Calculated properties

* calcium chromium fluoride CaCrF$_{5}$ [Immm]: r2SCAN+U shifted to the HSE06 gap refractive index at 589 nm (along a) 1.46, refractive index at 589 nm (along b) 1.45, refractive index at 589 nm (along c) 1.49
* AgBiSF$_{2}$ [Cmcm]: r2SCAN shifted to the HSE06 gap+SOC refractive index at 589 nm (along a) 2.50, refractive index at 589 nm (along b) 2.49, refractive index at 589 nm (along c) 2.22
* Na4Sc3VO8 [R-3m]: r2SCAN+U shifted to the HSE06 gap refractive index at 589 nm (across c) 1.93, refractive index at 589 nm (along c) 1.80
* LaTeBr [Pnma]: r2SCAN+rVV10 shifted to the HSE06 gap refractive index at 589 nm (along a) 3.21, refractive index at 589 nm (along b) 3.22, refractive index at 589 nm (along c) 3.00